Relaxed structures from a DFT study of the reaction OH* → H* + O* on Ir(211) precovered with 9.1 O per nm²

They can include metastable forms and reference structures, such as a clean host or a free molecule. Learned potentials proposed many of the starting structures, and made any amorphous part.

A slab (Ir72O10), relaxed in rev-vdW-DF2 with the first 36 atoms held:
82
Lattice="10.5678 0 0 -2.1136 10.3543 0 0 0 25" pbc="T T F"
Ir 9.511 0.863 6
Ir 7.397 2.589 6
Ir 5.284 4.314 6
Ir 3.17 6.04 6
Ir 1.057 7.766 6
Ir -1.057 9.492 6
Ir 3.523 0 6.788
Ir 1.409 1.726 6.788
Ir -0.705 3.451 6.788
Ir 7.75 5.177 6.788
Ir 5.636 6.903 6.788
Ir 3.523 8.629 6.788
Ir 5.988 0.863 7.575
Ir 3.875 2.589 7.575
Ir 1.761 4.314 7.575
Ir -0.352 6.04 7.575
Ir 8.102 7.766 7.575
Ir 5.988 9.492 7.575
Ir 0 0 8.363
Ir 8.454 1.726 8.363
Ir 6.341 3.451 8.363
Ir 4.227 5.177 8.363
Ir 2.114 6.903 8.363
Ir 0 8.629 8.363
Ir 2.466 0.863 9.151
Ir 0.352 2.589 9.151
Ir 8.806 4.314 9.151
Ir 6.693 6.04 9.151
Ir 4.579 7.766 9.151
Ir 2.466 9.492 9.151
Ir 7.045 0 9.938
Ir 4.932 1.726 9.938
Ir 2.818 3.451 9.938
Ir 0.705 5.177 9.938
Ir -1.409 6.903 9.938
Ir 7.045 8.629 9.938
Ir 9.504 0.851 10.711
Ir 7.389 2.577 10.698
Ir 5.266 4.307 10.719
Ir 3.163 6.031 10.733
Ir 1.046 7.756 10.721
Ir -1.064 9.48 10.694
Ir 3.524 8.64 11.439
Ir 3.505 0.01 11.477
Ir 1.381 1.72 11.493
Ir 9.852 3.432 11.527
Ir 7.752 5.146 11.514
Ir 5.643 6.907 11.464
Ir 5.974 0.86 12.294
Ir 3.877 2.601 12.291
Ir 1.774 4.334 12.275
Ir -0.326 6.05 12.268
Ir 8.114 7.768 12.267
Ir 5.966 9.49 12.286
Ir 8.437 1.707 13.079
Ir 6.337 3.416 13.052
Ir -0.033 8.654 13.096
Ir 8.458 10.329 13.072
Ir 4.204 5.108 13.182
Ir 2.062 6.884 13.183
Ir 2.478 0.814 13.821
Ir 6.717 6.104 13.845
Ir 2.433 9.522 13.784
Ir 0.281 2.488 13.903
Ir 8.759 4.247 13.934
Ir 4.57 7.768 13.851
Ir 9.102 7.025 14.597
Ir 7.113 8.701 14.597
Ir 7.097 0.078 14.663
Ir 5.024 1.721 14.677
Ir 2.855 3.427 14.69
Ir 0.715 5.158 14.671
O 4.941 5.996 14.851
O 2.759 7.855 14.862
O 1.584 1.786 15.321
O -0.558 3.599 15.373
O 7.879 5.4 15.358
O -0.049 6.635 15.77
O 4.258 2.912 15.946
O 2.15 4.761 15.899
O 6.257 1.107 16.046
O 6.312 9.681 15.965
